{"formula": "LiNbRu2", "sg": "Fm-3m", "xc": "r2SCAN meta-GGA", "density ρ [g/cm³]": 8.95, "formation energy ΔEcp relative to the most competing phases [meV/atom]": 96, "cohesive energy of the solid [eV atom⁻¹]": 5.27, "electronic DOS g(EF) [per eV per atom]": 0.83}
{"formula": "Ba2GeSb4S10", "sg": "P42/mbc", "xc": "r2SCAN+rVV10", "E_f [eV atom⁻¹]": -0.92}
{"formula": "Ag2InAlTe4", "sg": "I-4, no. 82", "xc": "r2SCAN+rVV10", "electron effective mass m* [m_e]": 0.12}
{"formula": "CuInSi2P4", "sg": "I-4, no. 82", "xc": "HSE06 hybrid DFT", "calculated minimum vertical gap between the valence and conduction bands [eV]": 1.67}
{"formula": "PtCu3Al8", "sg": "Pm-3m", "xc": "r2SCAN meta-GGA", "width of the hyperbolic energy window [eV]": 0.00, "C*": 30, "CIE L*": 70, "color coordinate a*": 29, "CIELAB yellow-blue coordinate b*": -6, "minimum plasma energy over polarizations [eV]": 7.24}
{"formula": "Zr7P6Te2", "sg": "P-3m1, no. 164", "xc": "r2SCAN+rVV10", "mean atomic volume [Å³/atom]": 20.6}
{"formula": "Na2NiAs2", "sg": "Cmcm, no. 63", "xc": "r2SCAN meta-GGA", "E_f [eV atom⁻¹]": -0.47}
{"formula": "Mo2ReAlSi5", "sg": "I4mm, no. 107", "xc": "r2SCAN meta-GGA", "E_f [eV atom⁻¹]": -0.48}